| Crystal | Space group | Case | Functional | Result |
|---|---|---|---|---|
| SrNb$_{2}$Ir$_{2}$ | I4/mmm, no. 139 | - | HSE06 | lowest Γ-point phonon frequency excluding acoustic modes (imaginary reported as negative) 121.0 1/cm |
| SrCuO$_{2}$ | P4/mmm, no. 123 | on the lattice of CaCuO2 | r²SCAN | lowest Γ-point phonon frequency excluding acoustic modes (imaginary reported as negative) 169.1 1/cm |
| MnPb$_{2}$ | I4/mcm, no. 140 | +1.5% shear strain between [110] and [001] | PBEsol | lowest Γ-point phonon frequency excluding acoustic modes (imaginary reported as negative) 52.25 1/cm |
| ordered Zn$_{0.5}$Hg$_{0.5}$S$_{0.25}$Se$_{0.75}$ | P3m1, no. 156 | - | r²SCAN | lowest Γ-point phonon frequency excluding acoustic modes (imaginary reported as negative) 22.27 1/cm |
| Y$_{2}$Pt$_{3}$PdZn$_{2}$ | P3m1, no. 156 | - | PET-OMAD-S (machine-learned potential) | lowest Γ-point phonon frequency excluding acoustic modes (imaginary reported as negative) 59.15 1/cm |
| BaMgAsF | P4/nmm, no. 129 | - | PBEsol | lowest Γ-point phonon frequency excluding acoustic modes (imaginary reported as negative) 67.43 1/cm; mean κ$_{lat}$ (T = 300 K) 4.657 W m-1 K-1; lattice thermal conductivity perpendicular to the c axis at 300 K 5.702 W m-1 K-1; directionally averaged lattice thermal conductivity at 300 K without isotope scattering 4.782 W m-1 K-1 |
| WAlO$_{4}$ | C2/m, no. 12 | +2% biaxial strain in the (001) plane, other dimensions held | r²SCAN | lowest Γ-point phonon frequency excluding acoustic modes (imaginary reported as negative) 148.0 1/cm |
| Ga$_{2}$BiSbO$_{8}$ | Immm, no. 71 | - | PBEsol | lowest Γ-point phonon frequency excluding acoustic modes (imaginary reported as negative) 65.75 1/cm |
| HfNb$_{2}$O$_{4}$ | I4$_{1}$/amd, no. 141 | on the lattice of HfV2O4 | r²SCAN | lowest Γ-point phonon frequency excluding acoustic modes (imaginary reported as negative) -247.4 1/cm |
| MgHe$_{2}$TiF$_{6}$ | Fm$\bar{3}$m, no. 225 | - | r2SCAN+D3(BJ) | lowest Γ-point phonon frequency excluding acoustic modes (imaginary reported as negative) 67.34 1/cm; relative permittivity ε$_{r}$ (electronic contribution, averaged over directions) 2.185; n$_{∞}$ (orientational average) 1.478; n$_{e}$ − n$_{o}$ 0.000 |
| WZnAl$_{2}$ | I$\bar{4}$m2, no. 119 | at 15 GPa | HISS | lowest Γ-point phonon frequency excluding acoustic modes (imaginary reported as negative) 165.5 1/cm |
| SrBi2O4 | C2/m | +1% uniaxial strain along [001] | r2SCAN+D3(BJ) | lowest Γ-point phonon frequency excluding acoustic modes (imaginary reported as negative) 34.71 1/cm |
| Ta$_{2}$W$_{4}$Ti | R$\bar{3}$m, no. 166 | - | PBEsol | lowest Γ-point phonon frequency excluding acoustic modes (imaginary reported as negative) 122.9 1/cm |
| Zn$_{2}$PbSeS$_{3}$ | Cm, no. 8 | - | PBEsol | lowest Γ-point phonon frequency excluding acoustic modes (imaginary reported as negative) 70.35 1/cm |
| Cd3ZnS3Se | P3m1 | - | r²SCAN | lowest Γ-point phonon frequency excluding acoustic modes (imaginary reported as negative) 29.74 1/cm |
| Tl$_{2}$HSBr | P4mm, no. 99 | - | HSE06 | lowest Γ-point phonon frequency excluding acoustic modes (imaginary reported as negative) -72.81 1/cm |
| Mg$_{3}$Cd$_{3}$Se$_{2}$Te$_{4}$ | P3m1, no. 156 | +1% biaxial strain in the (0001) plane | PBEsol | lowest Γ-point phonon frequency excluding acoustic modes (imaginary reported as negative) 20.48 1/cm |
| Cs$_{2}$BaCl$_{2}$Br$_{2}$ | I4/mmm, no. 139 | on the lattice of Cs2PbCl2Br2 | PBEsol | lowest Γ-point phonon frequency excluding acoustic modes (imaginary reported as negative) -52.31 1/cm; relative permittivity ε$_{r}$ (electronic contribution, averaged over directions) 2.799; n$_{∞}$ (orientational average) 1.673; n$_{e}$ − n$_{o}$ 0.041 |
| Nb$_{2}$Mn$_{3}$Sn | R$\bar{3}$m, no. 166 | - | PBEsol | lowest Γ-point phonon frequency excluding acoustic modes (imaginary reported as negative) 83.21 1/cm |
| D019 Mn$_{3}$Ge | - | -2.4% biaxial strain in the (11-20) plane | r²SCAN | lowest Γ-point phonon frequency excluding acoustic modes (imaginary reported as negative) 118.4 1/cm |
| TiMoN | P4/nmm | - | HISS | lowest Γ-point phonon frequency excluding acoustic modes (imaginary reported as negative) 152.9 1/cm |
| Ge3N2 | R-3m | - | r²SCAN | lowest Γ-point phonon frequency excluding acoustic modes (imaginary reported as negative) -156.0 1/cm |
| Li$_{3}$Lu$_{2}$ScPt$_{3}$Sn$_{3}$ | Imm2, no. 44 | on the lattice of Li3Lu2ScPt3Ge3 | PBEsol | lowest Γ-point phonon frequency excluding acoustic modes (imaginary reported as negative) 76.25 1/cm |
| ordered Hg$_{0.25}$Cd$_{0.75}$O | Pmmm, no. 47 | +1.5% uniaxial strain along [010] | PBEsol | lowest Γ-point phonon frequency excluding acoustic modes (imaginary reported as negative) 72.22 1/cm |